Calculated properties

With ωB97M-V//ωB97X-D3(BJ), we obtain for the gas-phase dissociative electron attachment e⁻ + SnH3(NCO) → SnH2(NCO) + H⁻ (remark: not checked against measurements) a thermochemical threshold at 0 K of 2.39 eV.
With r2SCAN on r2SCAN+rVV10 geometries, we obtain for a C atom (in C8H21HfN2O; bonded to 2 H, N and C; one of 4 alike) of the adsorbed product of the step O-Hf(NEt2)3* + H2O → O-Hf(NEt2)2(OH)* + HNEt2 (earlier: Hf(NEt2)4 binds at O-H and loses NEt2 as HNEt2) on α-cristobalite SiO2(101) with 4.9 single silanols per nm² (coverage 0.61 per nm²) (remark: the product may have lower forms) a Q<sub>Bader</sub> of C (ground state) of 0.44 e, a Bader charge on C in the core-hole state, including the charge of the hole of -0.72 e, a Bader electrons gained by the adsorbate upon core-hole creation (overestimates the charge transfer) of 0.08 and a spread of initial-state C 1s binding-energy shifts over like sites (maximum minus minimum) of 0.49 eV.
Calculations on NH<sub>2</sub> adsorbed on the hydrogen-terminated Si<sub>0.5</sub>Ge<sub>0.5</sub>(100) surface with a (2×1) dimer reconstruction and a single H on each dimer atom (undissociated, 0.82 molecules/nm²) with r2SCAN+rVV10 (remark: one random arrangement of the alloy; a bond of the surface opens) yield a deformation energy of the substrate of 2.52 eV, an adsorbate preparation energy of 0.05 eV, an interaction term of the adsorption energy, with adsorbate and surface in their deformed geometries of -4.46 eV, a ΔE<sub>c</sub>,nl on adsorption (nonlocal dispersion term) of -0.10 eV, a ΔZPE of adsorption of 0.17 eV and a highest normal-mode wavenumber of the adsorbate in the harmonic approximation of 3607 cm^-1.
Calculations on (110)-twinned MnP-type NiSi with Ni replaced by Cl at the twin boundary (solute coverage of 2.94 nm⁻²) with LAK + Landauer transport (remark: the same calculation in r2SCAN missed its lab check on pure metals' clean boundaries; the solute changed the boundary's structure) yield an excess specific resistance relative to the clean boundary of 0.8 fΩ m², a resistance–area product (RA) of 1.99 fΩ m², a mean reflection coefficient for electrons of 54.4 % and a Landauer conductance divided by cross-sectional area of 0.2735 ×10¹⁵ S/m².
With HSE06 (partly with r2SCAN force constants) + T-matrix and Boltzmann transport, we obtain for Bi on Al's site in alpha-Al2O3 in R-3c (neutral, 1e20 defects/cm³, averaged over directions) (remark: the same calculation in r2SCAN missed its lab check; may not be converged in the phonon mesh) a lattice thermal conductivity (T = 300 K, boundary mean free path Λ<sub>b</sub> = 20 nm) of 10.1 W/(m K), a lattice thermal conductivity (T = 300 K, boundary mean free path Λ<sub>b</sub> = 100 nm) of 14.8 W/(m K) and a lattice thermal conductivity (T = 300 K, boundary mean free path Λ<sub>b</sub> = 1000 nm) of 19.7 W/(m K).
With PBE0-D3(BJ)/SMD//B3LYP-D4, we obtain for the Si–O bond-breaking reaction in NH<sub>3</sub>-assisted aqueous hydrolysis of a low-k organosilicate, modeled by the Si(CH<sub>3</sub>)(OH)<sub>2</sub>-OSiH<sub>3</sub> cluster (associative pathway, 3 additional explicit waters, etchant concentration 1 mol/L) (remark: this method missed its lab check; the change with temperature is unreliable) a common logarithm of the transition-state theory (TST) rate per bond per second in 1 molar etchant at 80 °C of 1.2.
With r2SCAN + dilute-defect thermodynamics, we obtain for Al<sub>i</sub> in tetragonal niobium trialuminide in I4/mmm, tetragonal (Al3Ti-type structure) (remark: not checked against measurements; a host atom left its site as it relaxed; may not be converged with the cell's size) an effective defect formation energy in the stoichiometric compound at low temperature of 3.55 eV.
With r2SCAN, we obtain for antipolar orthorhombic (Pbca) Hf<sub>0.5</sub>Zr<sub>0.5</sub>O<sub>2</sub> with Sc on 6.25% of cation sites, compensating vacancies on 1.56% and uncompensated vacancies on 1.56% of O sites (σ = 0, single SQS configuration, Hf<sub>15</sub>Zr<sub>15</sub>Sc<sub>2</sub>O<sub>62</sub>) (remark: not checked against measurements) an energy relative to the polar o-phase (Pca2_1) of -10.8 meV per formula unit.
With optB88-vdW//r2SCAN+rVV10, we obtain for the reaction HBpin → C6H12BO2* + H* (by C-H scission; HBpin = pinacolborane) on clean W(110) surface (1.13 nm² surface unit cell) (remark: not checked against measurements) a reaction energy before product desorption, relative to the separated reactants of -2.11 eV.
Calculations on the Ti-terminated rock-salt TiN(111) / bcc Mo(110) junction (bottom-to-top order, commensurate at 9:10 surface unit cells, ≤0.7% strain, close-packed directions aligned) with r2SCAN + Landauer transport (remark: this method missed its lab check on sharp joins of pure metals; an idealized interface) yield a resistance–area product (RA) of 1.47 fΩ m², a mean electron reflectivity (incidence from the lower TiN) of 66.8 %, a ⟨R⟩ for electrons impinging from the top Mo lead of 61.8 % and a Landauer conductance divided by cross-sectional area of 0.4380 ×10¹⁵ S/m².
Calculations on the reaction Mo(NMe2)4 → C8H23MoN4* + H* (by C-H scission; Mo(NMe2)4 = tetrakis(dimethylamido)molybdenum) at a full inhibitor layer of bis(dimethylamino)dimethylsilane (bound by SiMe2(NMe2)2 → SiC6H17N2* + ½ H2; 2.0 per nm²) on clean Mo(110) surface (1.54 nm² surface unit cell) with rev-vdW-DF2//r2SCAN+rVV10 (remark: not checked against measurements; the inhibitors move aside, over an unknown barrier) yield an E<sub>TS</sub> − E(separated reactants) of 1.22 eV and an inhibitor-induced shift in transition-state energy (inhibited minus uninhibited surface, each at its best site) of 4.76 eV.
With HSE06 (partly with r2SCAN force constants) + T-matrix and Boltzmann transport, we obtain for Ni<sub>i</sub> in 4H-silicon carbide (4H, charge q = 0, isotropic average) (remark: the same calculation in r2SCAN missed its lab check; from a small supercell, whose images affect the defect strongly) a lattice contribution to the thermal conductivity at room temperature with 1 × 10¹⁷ defects per cm³ of 468 W/(m K), a lattice thermal conductivity at room temperature for a defect concentration of 1 × 10¹⁸ cm⁻³ of 443 W/(m K), a lattice thermal conductivity (LTC) with 1 × 10^19 defects/cm^3 at room temperature of 356 W/(m K) and a phononic thermal conductivity at room temperature with 1 × 10²⁰ defects per cubic centimeter of 206 W/(m K).
Calculations on an O vacancy with added NH near the interface of amorphous HfO<sub>2</sub> on amorphous In<sub>2</sub>O<sub>3</sub> (z = 1.0 Å into amorphous HfO<sub>2</sub>, with z = 0 at interface 1) with TASK (remark: one site in one model; a metastable level in HSE06; the passivant doesn't stay bonded at the defect; the same calculation in HSE06 missed its lab check) yield a thermodynamic transition level ε(+2/+1) relative to the valence band maximum of amorphous In<sub>2</sub>O<sub>3</sub> of 0.73 eV.
Calculations on interstitial Zn in FeSi-type RuSi in P213 with DD-RSH-CAM yield a closest zinc–silicon distance, charge state +2 of 2.15 Å, a closest zinc–silicon distance, charge state +1 of 2.15 Å and a closest zinc–silicon distance, charge state 0 of 2.16 Å.
With HSE06 on r2SCAN geometries, we obtain for an In atom (neighbours O at 2.05, 2.07, 2.13, 2.15 and 2.20 Å; nearest metal Zn at 3.03 Å; 4.75 Å from the defect) at an O vacancy (charge +1; the missing O was bonded to 2 In and 2 Zn; nearest metals In at 2.1 Å, Zn at 2.4 Å, In at 2.4 Å, Zn at 2.8 Å and Zn at 3.8 Å) in amorphous InGaZnO<sub>4</sub> (a-InGaZnO<sub>4</sub>) (remark: a learned potential made the glass; it may ionize in a larger cell; this form is never the stable one in HSE06) a local s spin magnetization inside the PAW sphere of 0.007 electrons, a p-orbital spin population in the atom's PAW sphere of 0.001 electrons and a d-projected spin population within the atomic PAW sphere of 0.000 electrons.
With CCSD(T)//ωB97X-D3(BJ), we obtain for the homogeneous gas reaction in which Rh(CH<sub>2</sub>CHCH<sub>2</sub>)(CO)<sub>2</sub> oxidatively adds NH<sub>3</sub> to afford RhH(CH<sub>2</sub>CHCH<sub>2</sub>)(NH<sub>2</sub>)(CO)<sub>2</sub> (remark: the same calculation in ωB97M-V missed its lab check on activation energies; its basis overbinds saddles with such heavy atoms, so the barrier is probably too low) an enthalpy of the singlet transition state relative to the separated reactants at 298 K of 161.5 kJ/mol.
Calculations on tetrakis(tert-butoxo)hafnium adsorbed on a full inhibitor layer of butanethiol (bound by BuSH + OH* → C4H9S* + H2O; 3.3 per nm²) on amorphous HfO<sub>2</sub> with 6.7 OH per 100 Å² of surface (1.19 nm² surface unit cell) with transition-state theory on rev-vdW-DF2//r2SCAN+rVV10 (remark: not checked against measurements; crowded by its periodic images; one patch of a glass that a learned potential made; with estimated vibrations) yield an Arrhenius desorption activation energy of the intact molecule at 250 °C of 0.84 eV, a log10 of the rate coefficient for molecular desorption in s⁻¹ at 150 °C of 10.9 and a log10 of the rate coefficient for molecular desorption in s⁻¹ at 250 °C of 12.8.
With PBE0-D3(BJ)//ωB97X-D3(BJ), we obtain for the pre-reactive complex for the oxidative addition reaction RhCl(PF₃) + CH₄ → RhH(CH₃)Cl(PF₃) in the gas phase (on the triplet surface) (remark: not checked against measurements; a structure keeps a stray imaginary mode) a H − H(separated reactants) at 298 K of -11.9 kJ/mol.
Calculations on an O atom (bonded to 2 In and 1 Zn at 1.98 to 2.09 Å) in amorphous indium zinc oxide with an atomic In:Zn ratio of 1:1 (non-defective cell, melt-quench realization 2) with r2SCAN (remark: such values missed their lab check; a learned potential made the glass) yield a ¹⁷O quadrupolar coupling constant C_Q of 5.28 MHz and a quadrupolar asymmetry parameter η<sub>Q</sub> of 0.51.
With PBEsol ΔSCF on r2SCAN+rVV10 geometries, we obtain for a C atom (bonded to 3 C and Ru; one of 3 alike) of intact adsorbed (2,4-dimethylpentadienyl)(ethylcyclopentadienyl)ruthenium on clean Ru(0001) surface (adsorbed at a surface density of 0.99 × 10¹⁴ per cm²) (remark: not checked against measurements; partly dissociated, with a bond stretched by over 18%) a core-level C 1s binding-energy shift (relative to C bonded to 3 C and Ru in gaseous Ru(EtCp)(dmpd), 1.43, 1.43, 1.50 and 2.15 Å from its heavy neighbours, after adding the adsorbate-free surface's work function) of -0.23 eV.
With ωB97X-D3(BJ), we obtain for the homogeneous gas reaction in which Pt(CH<sub>3</sub>)<sub>2</sub>(CO)<sub>2</sub> oxidatively adds SiH<sub>4</sub> to afford PtH(SiH<sub>3</sub>)(CH<sub>3</sub>)<sub>2</sub>(CO)<sub>2</sub> an entropy change of the reaction at 298 K and 1 bar of -145.1 J/(mol K) and a ΣZPE(products) − ΣZPE(reactants) of 9.2 kJ/mol.
Calculations on orthorhombic ScOs<sub>3</sub>B<sub>4</sub> in Cmcm, orthorhombic (DFT-r2SCAN optimised structure, a<sub>0</sub> < c<sub>0</sub> < b<sub>0</sub>) with HSE06 yield an areal ballistic conductance for transport normal to the (111) plane of 0.271 ×10¹⁵ S/m².
With r2SCAN+SOC, we obtain for Li2PdIn in F-43m (remark: not checked against measurements) a square of the Drude plasma energy, (ħω_p)² of 53.3 eV².
With HSE06 on r2SCAN geometries, we obtain for an O atom (bonded to 2 In and 2 Zn at 1.95 to 2.26 Å) in a-InGaZnO (In:Ga:Zn = 3:2:1) (non-defective cell, melt-quench realization 1) (remark: such values missed their lab check; a learned potential made the glass; the sign means little, as η is near 1) a ¹⁷O quadrupolar coupling constant C_Q of -1.11 MHz.
Calculations on Ge–Si bond oxidation in GeHF<sub>2</sub>-SiH<sub>3</sub> (SiGe cluster model) by aqueous H<sub>2</sub>O<sub>2</sub> (3 additional explicit water molecules, 1 M etchant, stepwise oxidation) with ωB97M-V/C-PCM//B3LYP-D4 (remark: this method missed its lab check; in ωB97M-V/SMD it lies below a neighboring minimum, so is no barrier from that side) yield a G<sub>rel</sub> of the Si–O bond-forming, H-transfer transition state TS1 (25 °C, zero at separated reactants) of 42.5 kJ/mol and a Gibbs free energy of TS2 (Ge–Si bond cleavage with H transfer) relative to the separated reactants at 25 °C of 46.9 kJ/mol.
With r2SCAN+rVV10, we obtain for AlCl₃/Cu₂O(111), clean surface (associative (non-dissociative) adsorption at 0.81 nm⁻²) (remark: distant slab atoms move, so it may depend on the cell's size; the surface is metastable, as it has a lower form) a net charge of the adsorbed species by Bader partitioning of 0.22 e and an E<sub>vac</sub>(after adsorption) − E<sub>vac</sub>(before adsorption) of 0.09 eV.
Calculations on an O atom (bonded to 1 In, 2 Ga and 1 Zn; to 1 In and 2 Ga without the defect; 2.94 Å from the defect) at an O vacancy holding one H (charge +1; as H on metal; the missing O was bonded to 1 In and 2 Ga; nearest metals Ga at 2.1 Å, Ga at 2.4 Å, In at 2.7 Å, Zn at 3.2 Å and Zn at 3.2 Å) in a-InGaZnO (In:Ga:Zn = 2:1:2) with r2SCAN (remark: not checked against measurements; a learned potential made the glass; without the cell's charged background, about 0.2 eV higher per unit of positive charge; with the core hole its sign may differ) yield an O 1s BE shift (initial state only) vs. mean O BE of the defect-free film of 0.20 eV and a defect-induced initial-state shift in the O 1s binding energy of the same atom of 0.09 eV.
Calculations on cubic ruthenium aluminide in Pm-3m, cubic (under (123)[11-1] shear, all other stress components relaxed) with r2SCAN (remark: not checked against measurements; run without spin, though a magnetic state lies lower at the highest stress; approximate; only a few wavevectors were tested) yield a critical true stress σ<sub>c</sub> (phonon instability occurs first) of 18.1 GPa and an engineering shear strain at the onset of instability of 18.2 %.
With LC-ωPBE-D3(BJ)/SMD//B3LYP-D4, we obtain for the aqueous cleavage of the Si-Br bond of Si(SiH3)3-Br (a cluster model of silicon after a halogen's etch) by water (helped by F⁻) (associative pathway, 3 additional explicit waters, etchant concentration 1 mol/L) (remark: this method missed its lab check; the change with temperature is unreliable; rough, as its top isn't a saddle) a common logarithm of the transition-state theory (TST) rate per bond per second in 1 molar etchant at 80 °C of 6.9.
Calculations on OH_S substitutional complex in monolayer 1T-ZrS<sub>2</sub> without substrate with dielectric-dependent range-separated hybrid r2SCAN (remark: depends on the cell's size; such values missed their lab check) yield a trap level E<sub>t</sub> − E<sub>v</sub> (-/0) of 2.50 eV, a trap depth E<sub>c</sub> − E<sub>t</sub> (-/0) of 0.36 eV and a charge-state transition energy E(0/-1) on the absolute vacuum scale of -5.01 eV.
Calculations on one H2 molecule in non-crystalline ZrO<sub>2</sub> with PBE0-D3(BJ) on r2SCAN+rVV10 geometries (remark: not checked against measurements; a learned potential made the glass; for the intact gas, which may also react with the glass; in some cells the gas reacts beyond the saddle, or a lower path may be missing) yield a median permeation activation energy E<sub>P</sub> (5 cells, maximum along the most favorable pathway through the glass, measured from the free gas) of 1.98 eV and a 5-cell median of the bottleneck energy on the easiest diffusion path through the glass, relative to the most stable site of 1.80 eV.
Calculations on one Hf atom on suspended single-layer 1H-TaS<sub>2</sub> containing one Ta vacancy (in the ground-state configuration) with rev-vdW-DF2 yield a distance from the sheet's mid-plane of 0.00 Å, a Bader charge of Hf of 1.96 e, a Hirshfeld atomic spin moment, Hf of 0.00 Bohr magnetons, a total magnetic moment of 0 Bohr magnetons, a distance of closest approach between Hf and S atoms of 2.53 Å and a distance of closest approach between Hf and Ta atoms of 3.41 Å.